{"formula": "KMgTlSiTe4", "sg": "I222", "case": "P substituting for Te, 1/16 substitution", "xc": "vdW-DF-C09", "remark": "doubtful: it includes the strain energy of another functional's geometry", "substitutional energy [eV]": 1.78}
{"formula": "CsKNa2Te2", "sg": "P4mm", "case": "As substituting for Te (site 2 of 2), 1 in 8", "xc": "HSE", "remark": "doubtful: it includes the strain energy of another functional's geometry", "substitutional energy [eV]": 2.94}
{"formula": "Hf3Zr5N8", "sg": "P-1", "case": "O substituting for N (site 2 of 4), 1/16 substitution", "xc": "HSE", "remark": "doubtful: it includes the strain energy of another functional's geometry", "substitutional energy [eV]": -1.12}
{"formula": "CsCl-type CoGa", "case": "Ta substituting for Ga, 1/16 substitution", "xc": "r²SCAN", "remark": "doubtful: the cells may be in different spin or electronic states, so their differences needn't come from the stated change", "substitutional energy [eV]": -0.90}
{"formula": "cubic NaO3Cl", "case": "Mg substituting for Na, 1/8 substitution", "xc": "r²SCAN", "substitutional energy [eV]": 1.92}
{"formula": "Al5N4As", "sg": "Cm", "case": "Sn substituting for Al (next to 4 N), 1 in 15", "xc": "r²SCAN", "substitutional energy [eV]": 4.56}
{"formula": "CuInHfSe4", "sg": "Imma", "case": "Zn substituting for Cu, 1/4 substitution", "xc": "PET-OMat-S+D3(BJ) (machine-learned potential)", "substitutional energy [eV]": -0.57}
{"formula": "Zr3S4Se2", "sg": "P-3m1", "case": "Te substituting for Se, 1/14 substitution", "xc": "HSE06+D3(BJ)", "remark": "doubtful: it includes the strain energy of another functional's geometry", "substitutional energy [eV]": 0.87}
{"formula": "tetragonal SrHfO3", "sg": "I4/mcm", "case": "Ag substituting for Sr, 1 in 6", "xc": "HSE", "remark": "doubtful: it includes the strain energy of another functional's geometry", "substitutional energy [eV]": 8.35}
{"formula": "Pt3Se4Te2", "sg": "R3", "case": "As substituting for Te (site 2 of 2), 1/8 substitution", "xc": "TM", "remark": "doubtful: it includes the strain energy of another functional's geometry", "substitutional energy [eV]": 0.12}
{"formula": "Cu4TiTe4", "sg": "I-42m", "case": "Bi substituting for Te, 1/16 substitution", "xc": "r²SCAN", "substitutional energy [eV]": 1.72}
{"formula": "Ca2Rh4InGa3", "sg": "C222", "case": "La substituting for Ca, 1 in 6", "xc": "PET-OMAD-S (machine-learned potential)", "substitutional energy [eV]": -0.62}
{"formula": "LiInSi2O6", "sg": "C2/c", "case": "Ga substituting for Si, 1/8 substitution", "xc": "HSE", "remark": "doubtful: it includes the strain energy of another functional's geometry", "substitutional energy [eV]": 6.11}
{"formula": "MgZn3S2Se2", "sg": "P3m1", "case": "Ag substituting for Zn (site 4 of 6), 1/18 substitution", "xc": "r²SCAN", "substitutional energy [eV]": 2.34}
{"formula": "MgAl2Se4", "sg": "I-42m", "case": "Te substituting for Se, 1/20 substitution", "xc": "r²SCAN", "substitutional energy [eV]": 0.92}
{"formula": "Mg2Pd3Cu3", "sg": "Pmmm", "case": "Li substituting for Cu (next to 4 Cu, 4 Mg and 4 Pd), 1/12 substitution", "xc": "MACE-MPA-0 (machine-learned potential)", "substitutional energy [eV]": -0.27}
{"formula": "BaBi2F12", "sg": "P-1", "case": "O substituting for F (site 4 of 6), 1/24 substitution", "xc": "LDA", "substitutional energy [eV]": 3.26}
{"formula": "gadolinium stannate (Gd2Sn2O7)", "sg": "Fd-3m", "case": "Si substituting for O (next to 4 Gd), 1/28 substitution", "xc": "SevenNet-0 (machine-learned potential)", "substitutional energy [eV]": 11.69}
{"formula": "Sn2Si3C2Ge3", "sg": "I-4m2", "case": "In substituting for Si (next to 4 C), 1/15 substitution", "xc": "SevenNet-l3i5 (machine-learned potential)", "substitutional energy [eV]": -0.09}
{"formula": "MgTaPd6", "sg": "P4/mmm", "case": "In substituting for Mg, 1/4 substitution", "xc": "HSE", "substitutional energy [eV]": -0.13}
{"formula": "IrAg2Zn8", "sg": "Immm", "case": "Au substituting for Ag, 1/8 substitution", "xc": "GGA-PBEsol", "substitutional energy [eV]": -0.55}
{"formula": "Nb3S4", "sg": "P6_3/m", "case": "Ir substituting for Nb, 1/12 substitution", "xc": "vdW-DF2", "remark": "doubtful: it includes the strain energy of another functional's geometry", "substitutional energy [eV]": 2.71}
{"formula": "Be4FeSi", "sg": "F-43m", "case": "Ru substituting for Fe, 1/8 substitution", "xc": "MS2", "remark": "doubtful: it includes the strain energy of another functional's geometry", "substitutional energy [eV]": -0.91}
{"formula": "Y2IrPdC", "sg": "P4/mmm", "case": "Lu substituting for Y, 1/12 substitution", "xc": "AM05", "remark": "doubtful: it includes the strain energy of another functional's geometry", "substitutional energy [eV]": 0.02}